| Formula | Space group | Case | Method | Remark | Energy relative to the Cmmm ordering [meV atom⁻¹] |
|---|---|---|---|---|---|
| orthorhombic Se3Te | Fmmm | - | MACE-MPA-0 (machine-learned potential) | - | 12.95 |
| WMo | I41/amd | - | PBE+rVV10L | doubtful: it includes the strain energy of another functional's geometry | -0.009 |
| orthorhombic ordered Sn0.25Si0.75O2 | Immm | - | HSE06 hybrid DFT | doubtful: it includes the strain energy of another functional's geometry | 9.783 |
| orthorhombic O9TeW2 | Imma | Imma chemical order, 44% hetero-pairs | DFT-LDA | doubtful: it includes the strain energy of another functional's geometry | -15.16 |
| cubic MoTa | Pm-3m | - | DFT (PBEsol) | - | -90.03 |
| YInN2 | P21/m | - | DFT (PBE) | doubtful: it includes the strain energy of another functional's geometry | 1.759 |
| HfTi3O8 | Imm2 | - | PBE0 | doubtful: it includes the strain energy of another functional's geometry | -0.636 |
| orthorhombic ordered Mg0.75Zn0.25F2 | Imm2 | - | HSE06 hybrid DFT | doubtful: it includes the strain energy of another functional's geometry | 0.253 |
| tetragonal TaW | I41/amd | - | EAM (force field) | - | 0.216 |
| cubic NbTi | Pm-3m | - | PW91 | doubtful: it includes the strain energy of another functional's geometry | 40.34 |
| orthorhombic ordered Ge0.75Si0.25O2 | Immm | - | SevenNet-0 (machine-learned potential) | - | 3.632 |
| orthorhombic ordered Sn0.5Ge0.5O2 | Imm2 | - | DFT (PBEsol) | doubtful: it includes the strain energy of another functional's geometry | -0.876 |